Within GGA-PBEsol, rock-salt (B1) MgO in which 4 Mg are replaced by Ga and 2 Mg are removed, per 16 formula units (most stable ordering found, relaxed to zero stress, space group C2/m, pc axes ordered a ≤ b ≤ c, single domain at 0 K, clamped lattice) (remark: the same calculation in r2SCAN+rVV10 missed its lab check; r2SCAN+rVV10 misses the rise in permittivity seen in real (Be,Mg)O films) is found to have a mean static relative permittivity of 15.9, a static dielectric constant along a of 11.0, a static dielectric tensor component εbb of 11.4 and an εc(0) of 25.1.
Within rev-vdW-DF2, Zr(CH3)Cl3 adsorbed on Al-terminated D023-ZrAl3(110) (remark: this method missed its lab check) is found to have a formation energy w.r.t. Zr(s) + CH₄(g) + HCl(g) + H₂(g) of -5.85 eV.
A ruthenium-for-zinc substitution in ordered ZnSe₀.₂₅S₀.₇₅ (space group P-43m) (atomically ordered alloy, each species in equilibrium with its pure elemental phase) was studied in HSE (remark: a hybrid suits this metal reservoir poorly; not checked against measurements), where its formation energy (EF = Eg/2) equals 2.89 eV, its thermodynamically stable charge state at EF = E_VBM + Eg/2 equals 0.00 e, its E_form at the VBM (q = +2) equals 1.31 eV, its E_form at the VBM (q = +1) equals 1.78 eV, its E_form at the VBM (q = 0) equals 2.89 eV and its E_form at the VBM (q = -1) equals 4.96 eV.
The calcium-lithium pair (Ca_Hf–Liᵢ) in monoclinic hafnium oxide (charge 0, spin 1/2, about C1 symmetry, nucleus: O with 2 Hf at 2.07 to 2.12 Å, 1 O at 2.29 Å and 1 Ca at 2.36 Å, with the most spin) was studied in r²SCAN on HSE06 geometries (remark: this charge is never the stable one; in a test radical the isotropic part was over 25% off the all-electron value), where its isotropic hyperfine interaction with the oxygen-17 nucleus equals -85.4 MHz and its anisotropic part b of the ¹⁷O hyperfine interaction (A∥ = a_iso + 2b) equals -83.1 MHz.
The reaction O-SiHCl2* + OH → O-SiCl2* + H2O (hydrogen abstraction by a radical; following O-H* + SiHCl3 → O-SiHCl2* + HCl; the grafted Si is bonded to one O of the surface) on hydroxylated α-cristobalite SiO₂(101) (single silanols, 4.9 OH/nm²) (computational cell spanning 1.63 nm^2) was studied in HSE06-D3(BJ)//r²SCAN+rVV10 with a CCSD(T) cluster correction (remark: not checked against measurements; a higher saddle may lie on the way; depends by tenths of an eV on whether the radical is hydrogen-bonded; depends on whether the radical takes a hydrogen bond; the saddle covers only a later part of the step; the saddle covers only part of the step), where its activation barrier for the reverse reaction, starting from the adsorbed products equals 1.24 eV.
As on Si's site near the interface of SiO2 on Si0.75Ge0.25(001) strained to Si (1.2 Å into the amorphous SiO2 from interface 1, at a site bonded to 4 O, Fermi level at the VBM of Si0.75Ge0.25, against grey As and Si) was studied in HSE (remark: one site in one model; includes a wider rearrangement of the stack; not checked against measurements), where its defect formation energy in charge state +1 equals 5.17 eV and its defect formation energy in charge state 0 equals 5.49 eV.
Within ωB97M-V/C-PCM//B3LYP-D4, the cleavage of the Ti–O bond by aqueous F⁻ in the Ti(OH)₃-OTi(OH)₃ cluster model of TiO₂ (1 M etchant, 4 more waters treated explicitly, bond from the metal to the incoming group forms first) (remark: this method missed its lab check; the metal has fewer neighbors than in many solids, so may react far more easily than its film; the metal may hold too few waters; ωB97M-V's barriers on metals are below measured ones; forms with a further bridge, which can be much lower, were left out) is found to have an activation free energy at 25 °C (largest rise from the reactants or any earlier minimum) of 41.1 kJ/mol and a log10(k_Eyring/s⁻¹) per bond at 25 °C with 1 mol/L etchant of 5.6.
Within PBEsol ΔSCF on r²SCAN+rVV10 geometries, a surface Zn atom (bonded to 3 O, and to Cl of the adsorbate; 0.2 Å below the adsorbate-free surface's top heavy atom) beside the adsorbed product of the step Si2Cl6 → SiCl3* + SiCl3* (SiCl3 = trichlorosilyl) on clean wurtzite ZnO(10-10) (adsorption density 0.75 nm⁻²) (remark: its lab check passed, but had no case like this; the product may have lower forms) is found to have a XPS chemical shift of Zn 2p3/2 from the substrate component of 0.78 eV.
Within RPBE on r²SCAN geometries, vacancy-mediated cadmium diffusion in vanadium aluminum carbide (V₂AlC) (space group P6₃/mmc) (replacing aluminum, with an aluminum-site vacancy as its partner) (remark: not checked against measurements) is found to have a vacancy–solute binding energy, positive for attraction of 0.04 eV.
Within RPBE//rev-vdW-DF2, CH₂CHCHCH₂-precovered Mo(110) (1.8 CH₂CHCHCH₂ per nm²) with adsorbed COOH (periodic surface cell of 1.12 square nanometres) (remark: the same calculation in rev-vdW-DF2 missed its lab check on clean surfaces; the layer has a lower arrangement that the search missed) is found to have a formation energy relative to H₂O(g), CH₄(g) and H₂(g) of 1.55 eV and a change in adsorption energy relative to the clean surface (positive = weaker binding) of 0.01 eV.
the surface reaction NiCl₂(ads) + Si(CH₃)₃(ads) → NiCl(ads) + SiCl(CH₃)₃(ads) on Ni(111) was studied in RPBE//rev-vdW-DF2 (remark: this method puts whole depositions too far uphill), where its surface reaction energy ΔE, each adsorbate in its own cell equals 0.30 eV.
The iron-hydrogen pair (Fe_Ga–Hᵢ) in beta-gallium oxide (minimum-energy configuration at every charge state) was studied in DD-r²SCAN (remark: not checked against measurements), where its relaxation volume in charge state 0 equals 6.4 Å³.
Within LAK with a full core hole on r²SCAN geometries, an O atom (of a hydroxyl; neighbours Zn at 2.01 Å (which has 4 O), Zn at 2.08 Å (5 O), In at 2.25 Å (5 O); H at 0.991 Å; 0.99 Å from the defect) at interstitial H (charge +1; as a hydroxyl; nearest metals Zn at 2.4 Å, In at 2.8 Å, Zn at 2.8 Å, Zn at 2.8 Å and In at 2.9 Å) in non-crystalline In-Zn oxide of metal composition In:Zn = 1:5 (1 eV smearing, energy calibration from the experimental ZnO peak position) (remark: such values missed their lab check; a learned potential made the glass; includes a lasting rearrangement of the glass) is found to have an E_onset (O K-edge, σ = 0.25 Mb) of 533.46 eV, an O K-edge XAS centroid (528–548 eV) of 539.58 eV, an E_peak (O K-edge XAS, peak 1 of 3) of 536.0 eV, a photon energy of O K-edge absorption peak 2 of 3 of 539.1 eV and an energy of the 3rd of 3 peaks in the O K-edge XAS spectrum of 547.2 eV.
the reaction Si2H6* + F* → SiH3SiH2* + HF* on Ru/Si-terminated CsCl-type RuSi(110) precovered with 12.3 F per nm² (0.97 nm² cell) was studied in harmonic transition-state theory on r²SCAN+rVV10//rev-vdW-DF2 (remark: the same calculation in rev-vdW-DF2 missed its lab check on clean surfaces' barriers; the surface itself rearranges; the layer rearranges into a lower form than its reference; a pose with a barely broken bond is lower; an adsorbate has partly split; an adsorbed state may be short-lived; the layer has a lower arrangement that the search missed; may include a further rebuilding of the surface; only an estimate, as no saddle converged), where its log10 of the backward rate constant in site⁻¹ s⁻¹ at 300 °C and unit coverages equals -0.8.
Within rev-vdW-DF2, the step NH₃* + I* → NH₂* + HI* on Ni₂Al₃(10-11) with Al termination (remark: this method missed its lab check; the path's real top is probably higher; only an estimate, as no saddle converged) is found to have an ETS − EIS, with the reactants adsorbed separately as the initial state of 2.01 eV.
A surface Ir atom (bonded to H and 9 Ir, and to Si of the adsorbate; 1.1 Å below the adsorbate-free surface's top heavy atom) beside reacted SiH2(NMe2)2 (split into C4H12N2Si (on Ir and O), H (on O) and H (on Ir)) on O-covered Ir(111) (0.25 ML, fcc sites, 2×2) (adsorption density 0.98 nm⁻²) was studied in r²SCAN ΔSCF on r²SCAN+rVV10 geometries (remark: its lab check passed, but had no case like this; other products may be lower), where its Ir 4f7/2 BE (vs. EF, one-point calibration to experiment) equals 60.44 eV, its XPS chemical shift of Ir 4f7/2 from the substrate component equals -0.36 eV, its initial-state part of BE(Ir 4f7/2) − BE(substrate Ir 4f7/2) equals -0.64 eV and its final-state component of the Ir 4f7/2 CLS (referenced to the substrate line) equals 0.28 eV.